Simulation summary

## Ca4Zn3In in No. 139
GGA-PBEsol results
formation energy per atom: -0.28 eV atom⁻¹